Computed values

formula  functional  remark  result
Sr₃As₄(110) [Fdd2] on an indium nitride (112̄0) [P6₃mc] substrate  r²SCAN+rVV10 with HSE06 band edges  -  valence offset (film less substrate) 0.97 eV; conduction offset (film less substrate) 1.41 eV
R-3m B(11-20) on I4/mmm Ca4P2O(101)  r²SCAN+rVV10 with HSE06 band edges  -  valence offset (film less substrate) 1.23 eV; conduction offset (film less substrate) 1.25 eV
silicon carbide (110) [F4̄3m] on a copper aluminum ditelluride (110) [I4̄2d] substrate  r²SCAN+rVV10 with HSE06 band edges  -  valence offset (film less substrate) -0.84 eV; conduction offset (film less substrate) -0.73 eV
Cu₂HgSiTe₄(001) [I4̄2m] on a strontium titanate (100) [Pm3̄m] substrate  r²SCAN+rVV10 with HSE06 band edges  -  valence offset (film less substrate) 1.70 eV; conduction offset (film less substrate) -0.94 eV
gallium arsenide (110) [F4̄3m] on a copper indium sulfide (110) [I4̄2d] substrate  r²SCAN+rVV10 with HSE06 band edges  -  valence offset (film less substrate) 0.59 eV; conduction offset (film less substrate) 0.71 eV
I-42d ZnSiAs2(101) on I-42d ZnSnP2(101), fit 2  r²SCAN+rVV10 with dielectric-dependent hybrid r²SCAN band edges  not checked against measurements  valence offset (film less substrate) 0.19 eV; conduction offset (film less substrate) 0.18 eV
silver gallium selenide (101) [I4̄2d] on a cadmium germanium arsenide (101) [I4̄2d] substrate, fit 2  r²SCAN+rVV10  this method missed its lab check  valence offset (film less substrate) -0.85 eV; conduction offset (film less substrate) -0.15 eV
Hg₃S₂Cl₂(100) [I2₁3] on a ScNiBi(100) [F4̄3m] substrate  r²SCAN+rVV10 with HSE06 band edges  -  valence offset (film less substrate) -3.07 eV; conduction offset (film less substrate) -0.20 eV
copper germanium sulfide (010) [Cc] on an arsenic telluride (001) [C2/m] substrate  r²SCAN+rVV10 with HSE06 band edges  -  valence offset (film less substrate) -0.41 eV; conduction offset (film less substrate) 0.16 eV
Ia-3 AgSbF6(110) on Fd-3m Si(110)  r²SCAN+rVV10 with HSE06 band edges  -  valence offset (film less substrate) -1.34 eV; conduction offset (film less substrate) 0.88 eV
calcium orthostannate (010) [Pbam] on a lanthanum rhodate (110) [Pnma] substrate  r²SCAN+rVV10 with HSE06 band edges  -  valence offset (film less substrate) -2.09 eV; conduction offset (film less substrate) 0.24 eV
AgScO₂(0001) [R3̄m] on a lanthanum rhodate (110) [Pnma] substrate  r²SCAN+rVV10 with HSE06 band edges  -  valence offset (film less substrate) -1.47 eV; conduction offset (film less substrate) -0.09 eV
aluminum antimonide (110) [F4̄3m] on a zinc tin antimonide (110) [I4̄2d] substrate  r²SCAN+rVV10  not checked against measurements  valence offset (film less substrate) -0.53 eV; conduction offset (film less substrate) 0.67 eV
titanium trisulfide (001) [P2₁/m] on an indium phosphide (110) [F4̄3m] substrate  r²SCAN+rVV10 with HSE06 band edges  -  valence offset (film less substrate) -0.26 eV; conduction offset (film less substrate) -0.55 eV
copper aluminum ditelluride (110) [I4̄2d] on a copper gallium telluride (110) [I4̄2d] substrate, fit 3  r²SCAN+rVV10 with HSE06 band edges  this method missed its lab check  valence offset (film less substrate) -0.31 eV; conduction offset (film less substrate) 0.60 eV
Ba₂ZnO₃(010) [C2/c] on an InGaAs₂(100) [P4̄m2] [zincblende (110)] substrate  r²SCAN+rVV10 with HSE06 band edges  -  valence offset (film less substrate) -0.72 eV; conduction offset (film less substrate) 3.19 eV
Pnma SrY2O4(001) on P42/mnm MgSb2O6(001)  r²SCAN+rVV10 with HSE06 band edges  -  valence offset (film less substrate) 0.31 eV; conduction offset (film less substrate) 2.34 eV
C2/m As2Te3(001) on Pmn21 Cu2CdGeS4(010)  r²SCAN+rVV10 with HSE06 band edges  -  valence offset (film less substrate) 0.81 eV; conduction offset (film less substrate) -0.23 eV
lanthanum gallate (100) [Pnma] on a lanthanum oxide (110) [Ia3̄] substrate  r²SCAN+rVV10 with HSE06 band edges  -  valence offset (film less substrate) -0.30 eV; conduction offset (film less substrate) 0.30 eV
P-4m2 AlGaAs2(001) [zincblende (100)] on F-43m GaP(100), fit 2  r²SCAN+rVV10 with HSE06 band edges  not checked against measurements  valence offset (film less substrate) 0.28 eV; conduction offset (film less substrate) -0.19 eV
I-42d MgSiAs2(001) on P-4m2 InGaP2(001) [zincblende (100)], fit 3  r²SCAN+rVV10  not checked against measurements  valence offset (film less substrate) 0.07 eV; conduction offset (film less substrate) 0.14 eV
I-42d MgSiAs2(100) on I-42d MgGeP2(100), fit 2  r²SCAN+rVV10 with dielectric-dependent hybrid r²SCAN band edges  not checked against measurements  valence offset (film less substrate) 0.30 eV; conduction offset (film less substrate) 0.01 eV
thallium iodide (001) [Cmcm] on a lanthanum phosphide (100) [Fm3̄m] substrate  r²SCAN+rVV10 with HSE06 band edges  -  valence offset (film less substrate) -1.15 eV
thorium tetrachloride (101) [I4₁/amd] on a copper aluminum oxide (011̄2) [R3̄m] substrate  r²SCAN+rVV10 with HSE06 band edges  -  valence offset (film less substrate) -1.57 eV; conduction offset (film less substrate) 0.01 eV
P63/mmc K3Sb(0001) on P-3m1 Hf2N2S(0001)  r²SCAN+rVV10 with HSE06 band edges  -  valence offset (film less substrate) 1.39 eV; conduction offset (film less substrate) 0.51 eV
zinc gallate (110) [Fd3̄m] on an aluminum arsenide (110) [F4̄3m] substrate  r²SCAN+rVV10 with HSE06 band edges  -  valence offset (film less substrate) -3.00 eV; conduction offset (film less substrate) -0.56 eV
zinc chromite (111) [Fd3̄m] on an InGaO₃(0001) [P6₃/mmc] substrate  r²SCAN+rVV10 with HSE06 band edges  -  valence offset (film less substrate) 2.23 eV; conduction offset (film less substrate) 3.19 eV
silver indium sulfide (110) [I4̄2d] on a zinc tin phosphide (110) [I4̄2d] substrate  HSE  not checked against measurements  valence offset (film less substrate) -0.54 eV; conduction offset (film less substrate) -0.81 eV
I-42d MgGeP2(100) on I-42d MgGeAs2(100), fit 3  r²SCAN+rVV10 with dielectric-dependent hybrid r²SCAN band edges  not checked against measurements  valence offset (film less substrate) -0.47 eV; conduction offset (film less substrate) 0.11 eV
Gd₃NbO₇(010) [Cmcm] on a hafnium oxide (010) [Pbca] substrate  r²SCAN+rVV10 with HSE06 band edges  4f levels left out  valence offset (film less substrate) 2.34 eV; conduction offset (film less substrate) 0.59 eV
copper indium sulfide (110) [I4̄2d] on a zinc selenide (110) [F4̄3m] substrate  r²SCAN+rVV10  -  valence offset (film less substrate) 0.68 eV
zinc germanium arsenide (110) [I4̄2d] on a zinc silicon arsenide (110) [I4̄2d] substrate  HSE  not checked against measurements  valence offset (film less substrate) 0.23 eV; conduction offset (film less substrate) -0.41 eV